Simulation summary

Formula & Space group & Case & Functional & Remark & ΔEf [eV] \\
\hline
InAl4As2Sb3 & Cm & neutral Sb-on-As antisite (site 2 of 2), 30-atom cell, from the pure elements & DFT (r2SCAN) & - & 0.63 \\
Mg4Sc5Au & P4/mmm & neutral Mg vacancy defect (8-fold site), 40-atom supercell, referenced to the pure elements & PET-OMAD-S (machine-learned potential) & - & 1.45 \\
Mg3RhPt2In3 & P31m & neutral Mg-on-In antisite, 54-atom cell, from the pure elements & hybrid DFT (HSE06) & doubtful: it includes the strain energy of another functional's geometry & -0.08 \\
YCuAs2 & C2/m & neutral Cu on the Y site, 32-atom supercell, referenced to the pure elements & SevenNet-l3i5 (machine-learned potential) & - & 4.43 \\
BiSF & Pnma & neutral F self-interstitial, 24-atom supercell, referenced to the pure elements & HSE06+D3(BJ) & doubtful: it includes the strain energy of another functional's geometry & -0.31 \\
KInO2 & R-3m & neutral K self-interstitial, 28-atom supercell, referenced to the pure elements & SevenNet-l3i5 (machine-learned potential) & - & 3.57 \\
La2PTe & R3m & neutral P vacancy defect, 28-atom supercell, referenced to the pure elements & PET-OMAD-S (machine-learned potential) & - & 2.93 \\
Mg3S2Se & Cc & neutral Se-on-Mg antisite (site 1 of 3), 48-atom cell, from the pure elements & BLYP & doubtful: it includes the strain energy of another functional's geometry & 5.07 \\